Computed values

[rev-vdW-DF2//r2SCAN+rVV10] clean Si(001)-2x1 with its in-plane lattice constant changed by −3.0%, reaction BH3(g) → BH2* + H* (dissociative adsorption) at the two atoms of one dimer (bare Si and bare Si), 2.22 nm² simulation cell (remark: not checked against measurements): adsorption energy before reaction (negative if bound) = -1.89 eV, reaction energy (from the separated reactants to the product) = -1.86 eV
[ωB97M-V//r2SCAN+rVV10] α-cristobalite SiO2(101) surface with a single-silanol density of 4.9 nm⁻², reaction O-SiH3* + N2O → O-SiH2(OH)* + N2 (oxidant's insertion; following O-H* + SiH3(NiPr2) → O-SiH3* + HNiPr2; the grafted Si is bonded to one O of the surface), 1.63 nm² simulation cell (remark: not checked against measurements): adsorption energy before reaction (negative if bound) = -0.29 eV, reaction energy (from the separated reactants to the separated products) = -4.65 eV, reaction energy (from the separated reactants to the separated products, at the best site found) = -4.90 eV, reaction energy (from the separated reactants to the adsorbed products, before desorption) = -4.82 eV, desorption energy of the gaseous product = 0.17 eV